{"formula": "SrCu2As2", "sg": "P4/nmm", "xc": "r2SCAN, from the optical spectrum", "plasma frequency of the conduction electrons [eV]": 4.59}
{"formula": "Mg2 Ni1 Y1", "sg": "No. 63", "xc": "r2SCAN, from the optical spectrum", "plasma frequency of the conduction electrons [eV]": 3.50}
{"formula": "Cl2 N2 Nb1 Ta1", "sg": "No. 25", "xc": "r2SCAN+rVV10, from the optical spectrum", "plasma frequency of the conduction electrons [eV]": 3.89}
{"formula": "CrB-type calcium monosilicide", "xc": "r2SCAN, from the optical spectrum", "plasma frequency of the conduction electrons [eV]": 2.70}
{"formula": "Hf9 Li2 Mg4 N14", "sg": "No. 12", "xc": "r2SCAN+rVV10, from the optical spectrum", "plasma frequency of the conduction electrons [eV]": 2.27}
{"formula": "Sr2Pt", "sg": "Pnma", "case": "wavelength: 633, thickness: 10", "xc": "r2SCAN, from the optical spectrum", "plasma frequency of the conduction electrons [eV]": 2.05}
{"formula": "Au2 Ba1 Ga2", "sg": "No. 139", "xc": "r2SCAN, from the optical spectrum", "plasma frequency of the conduction electrons [eV]": 5.40}
{"formula": "VPt8", "sg": "I4/mmm", "xc": "r2SCAN, from the optical spectrum", "plasma frequency of the conduction electrons [eV]": 5.39}
{"formula": "Ti2Ga2C", "sg": "P63/mmc", "case": "wavelength: 532, thickness: 10", "xc": "PBEsol, from the optical spectrum", "plasma frequency of the conduction electrons [eV]": 4.27}
{"formula": "B1 Be1 Li1", "sg": "No. 62", "xc": "r2SCAN, from the optical spectrum", "plasma frequency of the conduction electrons [eV]": 3.85}
{"formula": "Cu4 K3 Se4", "sg": "No. 187", "xc": "r2SCAN+rVV10, from the optical spectrum", "plasma frequency of the conduction electrons [eV]": 2.61}
{"formula": "Hg3TaF6", "sg": "P-31m", "xc": "r2SCAN, from the optical spectrum", "plasma frequency of the conduction electrons [eV]": 5.63}